DFT results

Calculations on PbSi2C3 [P3m1] with r²SCAN yield a formation energy of 0.5 eV atom⁻¹.
With r²SCAN, we obtain for Y2ScInN4 [R-3m] (remark: doubtful: it includes the strain energy of another functional's geometry) a formation energy of -1.5 eV atom⁻¹.
Calculations on Mn2Nb2ScTa [Imm2] with SevenNet-0 (machine-learned potential) yield a formation energy of 0.0 eV atom⁻¹.
Calculations on BaNbMnSb2 [I-4m2] with SevenNet-0 (machine-learned potential) yield a formation energy of -0.3 eV atom⁻¹.
With MACE-MPA-0 (machine-learned potential), we obtain for AgZr2 [Fd-3m] a formation energy of 0.0 eV atom⁻¹.
Calculations on Al2GaIn5Te8 [C2] with PBEsol yield a formation energy of -0.3 eV atom⁻¹.
Calculations on Mg4N4Zr [P-43m] with PET-OMAD-S (machine-learned potential) yield a formation energy of -0.8 eV atom⁻¹.
With PBE, we obtain for InO6Sn2Ta [P4/mmm] a formation energy of -1.7 eV atom⁻¹.
With LDA, we obtain for Ag3O3Sb [I-43m] (remark: doubtful: it includes the strain energy of another functional's geometry) a formation energy of -0.5 eV atom⁻¹.
With r2SCAN+rVV10, we obtain for Bi4GeTe7 [P-3m1] a formation energy of -0.2 eV atom⁻¹. Experiment gives it a formation enthalpy of -231.7 kJ/mol (298 K, EMF).
With PET-OMat-S (machine-learned potential), we obtain for PtSSe [P1] (remark: doubtful: it includes the strain energy of another functional's geometry) a formation energy of -0.3 eV atom⁻¹.
With PET-OMat-S (machine-learned potential), we obtain for CMo2N2Zr [I4/mmm] a formation energy of -0.5 eV atom⁻¹.
With r2SCAN+rVV10+SOC, we obtain for Hf4S5Se3 [Cm] (Cm order with 50% unlike pairs) (remark: doubtful: it includes the strain energy of another functional's geometry) a formation energy of -1.7 eV atom⁻¹.
Calculations on BC3V6 [Amm2] with PET-OMAD-S (machine-learned potential) yield a formation energy of -0.6 eV atom⁻¹.
Calculations on MgO8Sc4Zn [F-43m] with PBE (remark: doubtful: it includes the strain energy of another functional's geometry) yield a formation energy of -3.1 eV atom⁻¹.
Calculations on AgCu5Sn2 [Pm] with LDA (remark: doubtful: it includes the strain energy of another functional's geometry) yield a formation energy of 0.0 eV atom⁻¹.